GGA-PBEsol predicts that wurtzite ZnS with Ca on 33.3% of the cation sites (stress-free, one quasi-random Zn32Ca16S48 cell) (remark: not checked against measurements) has a static k value perpendicular to the c-axis at fixed strain of 10.58, a static k value along c at fixed strain of 11.35, an in-plane optical dielectric constant (perpendicular to c) of 5.44 and an ε∞,∥ of 5.57.
DFT-LDA gives (Be, Hf)-codoped w-GaN with Be on 8.33% and Hf on 8.33% of cation sites (unstressed, disorder represented by a single Ga40Be4Hf4N48 quasirandom cell) (remark: not checked against measurements) a static k value perpendicular to the c-axis at fixed strain of 10.35 and a static k value along c at fixed strain of 12.10.
HSE06 hybrid DFT gives ZnO (wurtzite), Zr content 2.08% of cation sites, compensating cation vacancies 2.08% of cation sites (unstressed, disorder represented by a single Zn46ZrO48 quasirandom cell) (remark: not checked against measurements) a static k value perpendicular to the c-axis at fixed strain of 8.29 and a static k value along c at fixed strain of 11.70.